Calculated properties

Ca3IrAl3Si2, (10-10) film, about 12 Å thick (on the ordered crystal's own axes), with Mg for the outermost Ca / HSE06 / calculated band gap 0.00 eV